First-principles data

crystal, case, method, calculated gap between the filled and empty levels at Γ (in a periodic sheet of 72 atoms) [eV]
one He atom on free-standing monolayer 1H-MoS2 with a hole of one ring (three Mo and three S columns), in the physisorbed state, r2SCAN+rVV10, 0.47